First-principles data

BaSrTi2O6 (Cm), +1.5% shear strain between [100] and [010] by PBEsol → energy difference ΔE with respect to the unstrained lattice 0.253 meV/atom, stress in shear 0.466 GPa
In2GaAlO6 (P-6m2), -2.25% biaxial strain in the (0001) plane, other dimensions held by PET-OMat-S (machine-learned potential) → energy difference ΔE with respect to the unstrained lattice 15.89 meV/atom, average in-plane normal stress (+ tensile, − compressive) -10.26 GPa